Calculated properties

Calculations on the reaction BuSH → SBu* + H* (by S-H scission, opening one of the surface's Si-O bonds; BuSH = butanethiol) on non-crystalline SiO2 with 4.1 surface OH groups per square nanometer (lateral cell area: 1.45 nm²) with r2SCAN+rVV10 (remark: this method missed its lab check on barriers; a lower path may exist; one patch of a glass that a learned potential made; the slab has a lower form) yield an ETS − EIS, with the adsorbed state as initial state (IS) of 1.59 eV and a transition-state energy relative to the separated reactants of 0.65 eV.
Calculations on the aqueous-phase conversion of [Cr(OH)2(H2O)4]⁺ to [Cr(OH)3(H2O)3] with release of H⁺ with PBE0-D3(BJ)/SMD//B3LYP-D4 with no outer waters and a literature proton hydration energy (remark: the same calculation in ωB97M-V/SMD missed its lab check; the method's mean absolute error on like measurements is 4.1 log units) yield an acid dissociation constant (pKa) at 25 °C of 8.5.
Calculations on brittle cleavage parallel to the (100) crystallographic plane of Au (space group Fm-3m, no. 225) (fracture between adjacent planes of atoms initially 2.06 Å apart) with DFT-r2SCAN yield a tensile stress across the cleavage plane when rigidly opened by 1.05 Å of 10.8 GPa, a tensile stress across the cleavage plane when rigidly opened by 1.4 Å of 7.41 GPa, a tensile stress across the cleavage plane when rigidly opened by 1.9 Å of 4.03 GPa, a tensile stress across the cleavage plane when rigidly opened by 2.6 Å of 1.61 GPa and a tensile stress across the cleavage plane when rigidly opened by 3.6 Å of 0.34 GPa.
With harmonic transition-state theory on optB88-vdW//rev-vdW-DF2, we obtain for the elementary step CCH2CH2CCCH2CHC* + * → CCH2CH2CCCHCHC* + H* on Ru(0001) (remark: the same calculation in rev-vdW-DF2 missed its lab check on barriers) a log10(k1/s⁻¹), forward step, T = 200 °C of 6.2, a log10(k1/s⁻¹), forward step, T = 300 °C of 7.4, a log10(k1/s⁻¹), forward step, T = 400 °C of 8.3 and a 300 °C reverse rate constant per site at unit coverages, log10(k/s⁻¹) of 5.6.
Calculations on one HF molecule in a-SiOCN containing 11 at.% H (Si40O40N18C10H14 cell) (at one supercell's bottleneck, ringed by 7 Si, 2 N and 5 O atoms and centred 1.57 Å from the nearest atom of the empty host, with a closest H–O contact of 1.43 Å) with transition-state theory on r2SCAN+rVV10 (remark: not checked against measurements; the glass is a bond-switching model; may hold only below about 10^0 Pa; for the intact gas, which may also react with the glass; uncertain by an order of magnitude or more; a real film may be far more permeable) yield a log₁₀ gas permeability in mol·m/(m²·s·Pa), that cell, dilute limit, 25 °C of -30.0.
Calculations on an O atom (bonded to 1 In and 3 Zn; 3.20 Å from the defect) at an O vacancy (charge 0; the missing O was bonded to 2 In and 3 Zn; nearest metals Zn at 1.7 Å, In at 2.0 Å, Zn at 2.2 Å, Zn at 2.6 Å and In at 2.6 Å) in amorphous In-Zn oxide (In:Zn = 1:1) with DFT-r2SCAN (remark: such values missed their lab check; a learned potential made the glass) yield a nuclear quadrupole coupling constant C_Q of ¹⁷O of -1.75 MHz and an electric field gradient asymmetry parameter of 0.62.
Calculations on an O atom (bonded to C, and to Hf of the surface; accepting an H bond from O) of intact adsorbed hexafluoroacetylacetone (enol) on fluorinated monoclinic HfO2(-111) surface (18.3 F/nm²) (0.76 nm⁻² coverage) with PBEsol ΔSCF on r2SCAN+rVV10 geometries (remark: its lab check passed, but had no case like this; the surface is metastable, as it has a lower form; a bond of the surface opens) yield an O 1s BE (vs. E_vac of the adsorbate-free surface, one-point calibration to experiment) of 539.03 eV and an O 1s core-level shift with respect to the substrate line of 1.20 eV.
Calculations on a-Al2O3/a-InGaZnO4 interface with a nearby oxygen vacancy (2.0 Å into the amorphous Al2O3 from interface 2, total charge +2, reaction: H in the O vacancy + H on a nearby anion → the vacancy + H2) with r2SCAN + harmonic transition-state theory (remark: one path at one site in one model; may include a change elsewhere in the stack; an end point may not be fully relaxed; only H's modes are counted, with one too many at the saddle; no tunnelling; not checked against measurements) yield a reverse H/D kinetic isotope effect at 125 °C of 1.0 and a reverse H/D kinetic isotope effect at 400 °C of 1.2.
With r2SCAN+rVV10//PBE0-D3(BJ), we obtain for the gas-phase reaction Rh(EtCp)(chd) → Rh(cyclo[CH2CHCHCHCHCH])(EtCp) + H (chd: 1,3-cyclohexadiene) (remark: not checked against measurements) a reaction enthalpy at 298 K of 329.5 kJ mol⁻¹.
With PBE0-D3(BJ)//ωB97X-D3(BJ), we obtain for the gas-phase ion-pair formation e⁻ + AlH(NEt2) → AlH⁻ + NEt2⁺ (rearranged) + e⁻ (remark: not checked against measurements) a reaction threshold energy from thermochemistry at 0 K of 7.31 eV.
Calculations on a Ga atom (with a share of the trapped electrons; neighbours O at 1.89, 1.90 and 1.91 Å; nearest metal Zn at 2.49 Å; 3.44 Å from the defect) at interstitial H (charge -1; as a hydroxyl; nearest metals In at 2.5 Å, Zn at 2.6 Å, In at 2.8 Å, Zn at 2.8 Å and Zn at 2.8 Å) in amorphous InGaZnO4 of low density (4.75 g/cm³) with HSE06 ΔSCF on r2SCAN geometries (remark: not checked against measurements; a learned potential made the glass; metals trap two of the electrons, and in HSE06 such forms are almost never as stable as charge +1; includes a lasting rearrangement of the glass; without the cell's charged background, about 0.2 eV higher per unit of positive charge) yield a Ga 2p core-level binding energy shift relative to the Ga average in the defect-free film of -1.18 eV.
Calculations on the gas-phase dissociative ionization e⁻ + SiMe(NH2) → Si(NH2) + CH3⁺ + 2 e⁻ with PBE0-D3(BJ)//ωB97X-D3(BJ) (remark: not checked against measurements) yield a reaction threshold energy from thermochemistry at 0 K of 13.00 eV.